GaN, Ca replacing Ga, lowest-energy configuration for each charge state
functional: DD-r²SCAN
remark: not checked against measurements
transition level ε(0/−1) measured from the VBM: 0.80 eV
pressure dependence of the (0/-1) level above EV, d(ET − EV)/dP: -1 meV/GPa
pressure derivative of the (0/-1) level depth below the conduction-band minimum: 39 meV/GPa
experiment: GaN (P63mc): defect level above the valence band = 169 meV, or 0.169 eV (for Ca, acceptor)

CH3C(CH2)C(C)CH2 adsorbed on Ru(10-15)
functional: optB88-vdW//rev-vdW-DF2
remark: the same calculation in rev-vdW-DF2 missed its lab check
ΔEf [CH4(g)/H2(g) reference]: 3.61 eV

SiO2 (amorphous, 4.1 surface OH per nm²), adsorbed product of the step O-H* + O-SiH2I* → (O)2SiH2* + HI (earlier: SiH2I2 binds at O-H and loses I as HI), at a coverage of 0.69/nm²
functional: r²SCAN on r²SCAN+rVV10 geometries
remark: one small patch, and a learned potential made the glass; the surface is metastable, as it has a lower form; the product may have lower forms
vacuum level with the adsorbate relative to that of the adsorbate-free surface: 0.02 eV

clean Ta-terminated θ-TaN(0001) surface with an adsorbed Ru_6 cluster, most stable cluster geometry obtained, surface reaction not included
functional: PBEsol
remark: the same calculation in r2SCAN+rVV10 missed its lab check
−E_form per atom of the adsorbed cluster, relative to isolated adatoms (positive = stable): -0.15 eV
energy per metal atom referenced to the bulk phase of the metal: 0.00 eV
Eb = (E_slab + n E_atom − E_cluster/slab)/n: 7.77 eV
E_3 + E_3 − EN (adsorbed clusters, N the total number of atoms): 0.15 eV

reaction Al(N(CH3)2)I* → AlI* + N(CH3)2* on Al-terminated θ-CuAl2(001)
functional: harmonic transition-state theory on r²SCAN+rVV10//rev-vdW-DF2
remark: the same calculation in rev-vdW-DF2 missed its lab check on barriers
lg(k_fwd/s⁻¹) at 200 °C: 1.8
lg(k_fwd/s⁻¹) at 300 °C: 3.9
lg(k_fwd/s⁻¹) at 400 °C: 5.4
log10 of the reverse rate coefficient in s⁻¹ per surface site at 300 °C, for unit coverages of the reacting species: 7.7

Si2N2O in Cmc21, interstitial H, charge 0, spin 1/2, about Cs symmetry, nucleus: H with 2 O at 2.34 to 2.44 Å and 2 N at 2.55 Å, part of the defect and with the most spin
functional: DD-PBE0 on HSE06 geometries
remark: this charge is never the stable one
¹H isotropic hyperfine coupling constant: 1423 MHz
T(¹H) (A∥ = A_iso + 2T): -1.10 MHz
net unpaired spin inside the atomic Voronoi polyhedron: 0.860 electrons

Al(CH3CH(CH3)O)(C2H5)* on Al-terminated Al3Ti(110)
functional: RPBE//rev-vdW-DF2
remark: the same calculation in rev-vdW-DF2 missed its lab check
E_form using solid Al and CH4, H2O and H2 gases as references: 2.66 eV

amorphous In-Ga mixed oxide with a molar In-to-Ga ratio of 1:5, In atom (with a share of the trapped electrons; neighbours O at 2.17, 2.18, 2.24, 2.34 and 2.48 Å; nearest metal In at 2.77 Å; 2.74 Å from the defect) at interstitial H (charge -1; as a hydroxyl; nearest metals Ga at 2.4 Å, Ga at 2.7 Å, In at 2.7 Å, Ga at 2.9 Å and Ga at 3.6 Å)
functional: r²SCAN
remark: such values missed their lab check, which had only other elements; a learned potential made the glass; metals trap two of the electrons, and in HSE06 such forms are almost never as stable as charge +1; includes a lasting rearrangement of the glass
quadrupole coupling constant C_Q of ¹¹⁵In: -298 MHz
ηQ: 0.47

β-N4Si3, Fe replacing Si, charge 0, spin 2, about Cs symmetry, nucleus: Si with 4 N at 1.73 Å, 3.05 Å from the atom with the most spin
functional: PBEsol on HSE06 geometries
remark: the ground state is unsure
net unpaired spin inside the atomic Voronoi polyhedron: 0.016 electrons

bare Co(0001), reaction BuPO3H2 → O2P(OH)Bu* + H* (by O-H scission; BuPO3H2 = butylphosphonic acid), 1.47 nm² cell, gas at 10 Pa
functional: transition-state theory on r²SCAN+rVV10
remark: this method missed its lab check on sticking probabilities; assumes that the H is carried off
log10 of net reaction events per site per second at 150 °C, disregarding competing reactions: 4.3
log10 of net reaction events per site per second at 250 °C, disregarding competing reactions: 4.3
log10 of net reaction events per site per second at 350 °C, disregarding competing reactions: 4.3
log10 of net reaction events per site per second at 450 °C, disregarding competing reactions: 4.2

the gas-phase dissociative electron attachment e⁻ + SiMe3(tBu) → SiMe2(tBu) + CH3⁻
functional: r²SCAN-D4//ωB97X-D3(BJ)
remark: not checked against measurements
thermochemical onset at 0 K: 3.74 eV

amorphous phase of In-Ga-Zn-O with 5:1:6 cation stoichiometry, O atom (of a hydroxyl; neighbours Zn at 2.10 Å (which has 4 O), In at 2.28 Å (5 O), In at 2.36 Å (6 O); H at 0.998 Å; 1.0 Å from the defect) at interstitial H (charge +1; as a hydroxyl; nearest metals Zn at 2.5 Å, In at 2.6 Å, In at 2.7 Å, In at 3.1 Å and Ga at 3.2 Å)
functional: r²SCAN with half a core hole
remark: such values missed their lab check; a learned potential made the glass
E_onset(with defect) − E_onset(without defect) for the same atom's O K-edge absorption: 1.82 eV
ΔE_centroid (O K-edge XAS, relative to the same atom without the defect): 1.16 eV

β-ZrF4 (100) facet, top Zr atom (originally bonded to 6 F) carrying 3 CF3COO (the surface has 3 F fewer), surface area of 1.54 nm² per cell
functional: r²SCAN+rVV10
atoms-in-molecules (AIM) Bader charge of Zr: 2.91 e
overall QTAIM (Bader) charge of the ligands: -2.05 e
outward displacement Δz of the zirconium atom: -0.01 Å
minimum bond length of the Zr atom to the surface: 2.08 Å
number of bonds anchoring the zirconium atom to the surface that remain: 5

gas-phase ligand exchange MoH2Cp2 + Al(C2H5)3 → MoH(C2H5)Cp2 + AlH(C2H5)2
functional: transition-state theory with Eckart tunneling on PBE0-D3(BJ)//ωB97X-D3(BJ)
remark: not checked against measurements
base-10 logarithm of the limiting high-pressure rate constant k∞ in cm³ molecule⁻¹ s⁻¹ at 100 °C: -35.9
base-10 logarithm of the limiting high-pressure rate constant k∞ in cm³ molecule⁻¹ s⁻¹ at 200 °C: -31.8
base-10 logarithm of the limiting high-pressure rate constant k∞ in cm³ molecule⁻¹ s⁻¹ at 300 °C: -29.0
base-10 logarithm of the limiting high-pressure rate constant k∞ in cm³ molecule⁻¹ s⁻¹ at 400 °C: -27.0

antipolar orthorhombic Pbca Hf0.5Zr0.5O2 with cation fractions of 12.5% indium and 12.5% niobium, fully relaxed, single Hf12Zr12In4Nb4O64 SQS
functional: r²SCAN+rVV10
mean Bader net atomic charge on indium: 2.04 e
mean Bader net atomic charge on hafnium: 2.73 e
mean Bader net atomic charge on zirconium: 2.69 e
mean Bader net atomic charge on niobium: 2.88 e
mean Bader net atomic charge on oxygen: -1.32 e

a-Al2O3 with an OH site density of 7.2 sites/nm², reaction [C4H10O3P]* + Mo(cht)(CO)3 → [C4H10O3P]Mo(cht)(CO)2* + CO (Mo(cht)(CO)3 = tricarbonyl(cycloheptatriene)molybdenum) at a full inhibitor layer of butylphosphonic acid (bound by BuPO3H2 + OH* → PC4H10O3* + H2O; 5.4 per nm²), less one molecule per cell,, lateral cell area 1.11 nm², under 10 Pa of gas
functional: transition-state theory on HSE06-D3(BJ)//r²SCAN+rVV10
remark: not checked against measurements; one patch of a glass that a learned potential made; the reference layer relaxed to a lower form; the separated products may be too high; the slab has a lower form; with estimated vibrations
Arrhenius desorption energy E_des of the gaseous product, T = 250 °C: 0.43 eV
log10(k_des/s⁻¹) of the gaseous product at 250 °C: 11.7

the reaction chd* → cyclo[CH2CHCHCHCHCH]* + H* on Mo(110) precovered with 10.7 H per nm², 1.12 nm² cell, chd: 1,3-cyclohexadiene
functional: rev-vdW-DF2
breaking C-H bond distance at the TS: 1.49 Å
imaginary frequency of the transition state (magnitude, rigid slab): 839 cm^-1
Q_ads^TS (Bader, net): -1.02 e
change in forward activation energy on including zero-point energy: -0.13 eV

one aluminum atom incorporated on the silicon sublattice of Ti5Si3 at 5.1 Å below the Si/Ti-terminated (0001) face
functional: RPBE on rescaled rev-vdW-DF2 geometries
remark: the same calculation in rev-vdW-DF2 missed its lab check on pure metals
substitution energy of Al for Si relative to bulk Al and bulk Si: 1.27 eV

(OH + H)/Si(100)-(2×1) with one pair on every dimer and all pairs oriented alike along the row, band of the rock of CH3 bonded to Si (the highest in wavenumber of 3 such; 3 modes per cell) at the reacting site after the step O-H* + SiMe3(NMe2) → O-SiMe3* + HNMe2, in-plane cell area of 1.2 nm²
functional: r²SCAN+rVV10
remark: the product may have lower forms
relative contribution of the named vibration to the band: 77 %

SMoSe/SeMoS bilayer of Janus MoSSe in the AbA BcB configuration, planes listed from the bottom, A/B/C for anions, doped via symmetric top and back gates, Fermi-Dirac smearing of 300 K, atomic coordinates frozen
functional: LDA
remark: not checked against measurements
fractional carrier population of layer 1 from the bottom at a p-type doping of 3×10¹³ cm⁻²: 0.46
fractional carrier population of layer 2 from the bottom at a p-type doping of 3×10¹³ cm⁻²: 0.54
fractional carrier population of layer 1 from the bottom at a p-type doping of 1×10¹³ cm⁻²: 0.45
fractional carrier population of layer 2 from the bottom at a p-type doping of 1×10¹³ cm⁻²: 0.55
fractional carrier population of layer 1 from the bottom at a p-type doping of 0.3×10¹³ cm⁻²: 0.45
fractional carrier population of layer 2 from the bottom at a p-type doping of 0.3×10¹³ cm⁻²: 0.55

C2H4 on CH-precovered Rh(111) (4.0 CH/nm²), in-plane cell area 1.01 nm²
functional: RPBE//rev-vdW-DF2
remark: the same calculation in rev-vdW-DF2 missed its lab check on clean surfaces
adsorption energy (negative values indicate binding): -0.25 eV
change in E_ads with respect to the pristine surface (positive = less strongly bound): 0.26 eV

amorphous In-Ga mixed oxide with a molar In-to-Ga ratio of 1:1, O atom (neighbours Ga at 1.87 Å (which has 4 O), In at 2.15 Å (6 O), In at 2.19 Å (6 O); 3.26 Å from the defect) at an O vacancy (charge +2; the missing O was bonded to 1 In and 2 Ga; nearest metals Ga at 1.8 Å, In at 2.3 Å, Ga at 2.7 Å, Ga at 2.8 Å and In at 3.2 Å)
functional: HSE06 on r²SCAN geometries
remark: such values missed their lab check; a learned potential made the glass; includes a lasting rearrangement of the glass
¹⁷O C_Q: 3.73 MHz
ηQ: 0.43

the aqueous equilibrium [Zr(HPO4)(OH)2(H2O)3] + H3PO4 + H2O ⇌ [Zr(HPO4)(H2PO4)(OH)(H2O)5], ligand, in any protonation state: phosphate
functional: PBE0-D3(BJ)/SMD//B3LYP-D4 with 12 explicit outer waters
remark: not checked against measurements, and ωB97M-V/SMD's mean absolute error on binding constants is 1.8 log units
log10(Keq) at T = 25 °C: 3.2

the gas-phase dissociation Cu(nacnac)(NH3) → Cu(NH3) + nacnac, nacnac: N,N'-dimethyl-2,4-pentanediiminato
functional: PBE0-D3(BJ)//ωB97X-D3(BJ)
remark: not checked against measurements
BDE at 0 K: 3.62 eV

RuSi in Pm-3m, #221, Co replacing Ru
functional: PBEsol + defect scattering theory
remark: not checked against measurements; it's magnetic in only some functionals
specific residual resistivity (dilute limit): 1.63 μΩ cm per at.%

planar-constrained hexagonal h-AlN with 12.5% of the cations replaced by Ca and 12.5% by Ti, fully relaxed, single Al36Ca6Ti6N48 SQS
functional: LDA
remark: not checked against measurements
unit-cell dimension a: 3.376 Å
c: 4.224 Å

aqueous [BF(OH)2-OH]⁻, pre-attack state, target bond denoted by the dash
functional: B3LYP-D4/C-PCM
boron–oxygen separation along the bond to the leaving group: 1.460 Å

ordered GeSe0.75S0.25 in P-1, #2, B replacing S, alloy with an ordered atomic arrangement
functional: r²SCAN+rVV10 with HSE06 band edges
most positive thermodynamically stable charge state: 1 e
q_min (lowest stable charge state): -3 e

CaTiO3 (perovskite, 8 f.u. cell, 1 Ta in place of Ti, 1 N in place of O), lowest-energy config. found, stress = 0, SG P1, pseudocubic a ≤ b ≤ c, single domain, 0 K, const. strain
functional: LDA
remark: the same calculation in r2SCAN+rVV10 missed its lab check; functionals disagree on how polar it is; the cell is polar, so this may be a frozen ferroelectric's response; r2SCAN+rVV10 overestimates undoped CaTiO3's permittivity
lowest principal static k-value: 141
intermediate principal value of the static permittivity tensor: 228
highest principal value of the static permittivity tensor: 550

B-O bond cleavage in B(OH)F-OSi(OH)3 (a borosilicate glass cluster model) by F⁻ in aqueous solution, microsolvated by 3 extra waters, 1 mol/L etchant, associative route
functional: DLPNO-CCSD(T)/CBS//B3LYP-D4 plus ωB97M-V/SMD solvation
remark: this method missed its lab check; no saddle was found, so a constrained structure stands in for it
ΔG of TS2 vs. separated reactants (B–O cleavage, 25 °C): 65.0 kJ mol⁻¹

I5Ta in Pnma, #62
functional: rev-vdW-DF2
remark: not checked against measurements
formation energy (from solid Ta and I₂ gas): -0.78 eV atom⁻¹

reaction Zn(dmap)* → Zn* + dmap* on Ni(111), dmap: 1-dimethylamino-2-propoxide
functional: optB88-vdW//rev-vdW-DF2
remark: the same calculation in rev-vdW-DF2 missed its lab check
transition-state energy relative to the adsorbed reactant: 0.58 eV